compound	symmetry	system	method	remark	result
Ni2PtW	I-4m2, #119	-	MACE-MPA-0 (machine-learned potential)	-	G_Hill 102.3 GPa; modulus of elasticity (Hill average) 273.0 GPa; C11 339.8 GPa; C12 238.7 GPa; C13 218.5 GPa; C33 445.3 GPa
Hf3PtS8	P2/m	-	rVV10	-	calculated minimum direct band gap 1.130 eV
SrMg5Te6	C2/m	-	r²SCAN	-	heat of formation -1.13 eV/atom
BaNi2Si	R-3m, #166	(11-20) surface, t_film = 12.0 Å	HSE06	-	work function 2.62 eV
GeNi7PdSi7	Pm, #6	neutral vacancy on the Si sublattice (site 4 of 7), 32-atom supercell	r²SCAN	-	avg. 1NN radial relaxation around the defect (+ outward, − inward) -0.011 Å; maximum atomic displacement in the host lattice 0.117 Å
K2PbSSe	P21/m, #11	-	HISS	-	calculated band gap 1.89 eV
Al4CuNiRu4	P4/m, #83	-	optB88-vdW	doubtful: it includes the strain energy of another functional's geometry	E_mix (ref. CuAl2Ru2 and NiAl2Ru2, both P4/m) 0.614 meV per atom
Ga2Rh2Sr	I4/mmm, #139	(1 0 0) surface, t_film = 6.5 Å	HSE06	-	density of states N(E) averaged over approximately E_F ± 0.2 eV 0.243 states/eV per atom
Au4Ca3Sc	P4/mmm, #123	Ag on the Au site (14-fold site), substitution level 1/16	HSE06	-	density of states N(E) averaged over approximately E_F ± 0.4 eV 0.507 states/eV per atom
As4Au3Ba2Cu	C222, #21	-	r²SCAN-L	-	density of states N(E) averaged over approximately E_F ± 0.4 eV 0.360 states/eV per atom
Mg2PbSe2Sn2Te3	Immm, #71	-	r²SCAN	-	heat of formation -0.67 eV/atom
Al3NiPt	P3m1, #156	-	HSE12	-	density of states N(E) averaged over approximately E_F ± 0.4 eV 0.172 states/eV per atom; E_mix (ref. Al3Ni2 and Al3Pt2, both P-3m1) 11.18 meV per atom
KSmS2	R-3m	(11-20) surface, 4.1 Å film	PBEsol+SOC	-	calculated band gap 0.00 eV
CrLaS3	Pnma, #62	(0 1 0) surface, t_film = 7.5 Å	HSE06	-	E_vac − E_CBM 4.78 eV
K5P2Rb	P3m1, #156	(11-20) surface, t_film = 5.7 Å	r²SCAN+D3(BJ)-ATM	-	γ_surf 0.25 J m⁻²
Ag2CdGeSe2Te2	Fmm2, #42	(1 1 0) surface, t_film = 9.2 Å	HISS+SOC	-	calculated minimum direct band gap 1.668 eV